formula	symmetry	case	method	remark	result
Pt2Se3Te	C2/m	-	mTASK	-	density of states within about 0.4 eV of the Fermi energy 0.235 states/eV per atom
Y3Pt2Si3	Cmcm	Al substituting for Si (9-fold site), 1 in 18	HSE06	-	density of states within about 0.4 eV of the Fermi energy 0.271 states/eV per atom
intermetallic CaCuIn$_2$	Cmcm	point defect Zr$_\text{Ca}$, 1-in-8 replacement	vdW-DF2	-	density of states within about 0.4 eV of the Fermi energy 0.410 states/eV per atom
Hf$_4$BC$_3$	Pm$\bar{3}$m	-	rSCAN	-	density of states within about 0.4 eV of the Fermi energy 0.248 states/eV per atom
ThSi2-type YSi$_2$	I4$_1$/amd	point defect Hf$_\text{Y}$, 1-in-10 replacement	PBEsol	-	density of states within about 0.4 eV of the Fermi energy 0.420 states/eV per atom
PuIr2	Fd-3m	La substituting for Pu, 1 in 8	HSE06	doubtful: the cells may be in different spin or electronic states, so their differences needn't come from the stated change	density of states within about 0.4 eV of the Fermi energy 0.566 states/eV per atom; spin polarization near E$_F$ 28.29 %; net magnetic moment of the simulation cell (spin only) 34.69 μB; maximum local spin moment 4.840 μB
Ag11CuSn3Sb	Pmm2	Cd substituting for Ag (site 6 of 6), 1 in 22	r2SCAN+SOC	-	density of states within about 0.4 eV of the Fermi energy 0.249 states/eV per atom
intermetallic MoNiCu$_2$	P4mm	-	PBEsol	-	density of states within about 0.4 eV of the Fermi energy 0.664 states/eV per atom
silver arsenide (Ag$_8$As)	I4/mmm	point defect Pt$_\text{Ag}$ (next to 11 Ag and 1 As), 1-in-24 replacement	PBEsol	-	density of states within about 0.4 eV of the Fermi energy 0.304 states/eV per atom
intermetallic Mg$_3$NbIr$_4$	P4/mmm	-	r2SCAN	-	density of states within about 0.4 eV of the Fermi energy 0.250 states/eV per atom
Ta2Co5NiAl4	I4/mmm	-	N12	-	density of states within about 0.4 eV of the Fermi energy 0.621 states/eV per atom; mixing energy relative to TaCo$_3$Al$_2$ and TaNi$_3$Al$_2$ in the P4/mmm structure 2.741 meV per atom
cobalt palladium platinum selenide (CoPd$_2$PtSe$_6$)	R$\bar{3}$	-	vdW-DF-C09	-	density of states within about 0.4 eV of the Fermi energy 0.606 states/eV per atom; mixing energy relative to CoPd$_3$Se$_6$ and CoPt$_3$Se$_6$ in the R$\bar{3}$ structure 14.97 meV per atom
vanadium tantalum niobium carbide (VTa$_2$NbC$_4$)	I$\bar{4}$m2	-	r2SCAN	-	density of states within about 0.4 eV of the Fermi energy 0.439 states/eV per atom
MnFe14Ga	Cmmm	neutral Fe vacancy (site 3 of 6), 32-atom cell	PBEsol	-	density of states within about 0.4 eV of the Fermi energy 1.030 states/eV per atom; spin polarization near E$_F$ 24.31 %; net magnetic moment of the simulation cell (spin only) 59.3 μB; maximum local spin moment 2.257 μB
MgNiP	P4/nmm	-	HSE06	-	density of states within about 0.4 eV of the Fermi energy 0.345 states/eV per atom
intermetallic Ca$_2$ZnGa$_4$Al$_3$	C222	point defect Au$_\text{Ga}$ (site 2 of 3), 1-in-12 replacement	r2SCAN+SOC	-	density of states within about 0.4 eV of the Fermi energy 0.208 states/eV per atom